Calculated properties

Task: estimate the rev-vdW-DF2 result for Al1 B3 N4 (Imm2) (remark: doubtful).
Answer: hole mass (harmonic mean over directions) 1.061 m_e

Task: estimate the LDA result for C1 Ge1 Si2 (P3m1) (pressurized to 8 GPa) (remark: doubtful).
Answer: volume 13.6 Å³/atom

Q: What does optB88-vdW give for Al1 C1 Nb1 Ti1 (P6_3mc) (remark: doubtful: it includes the strain energy of another functional's geometry)?
A: The formation energy is -0.72 eV/atom.

Task: estimate the MACE-MPA-0 (machine-learned potential) result for Y2Si3N4O3 (P-421m).
Answer: elastic constant C44 75.96 GPa, Poisson's ratio (Hill average) 0.266, longitudinal speed of sound in a polycrystal 8.305 km/s, transverse speed of sound in a polycrystal 4.691 km/s and elastic Debye temperature 678.7 K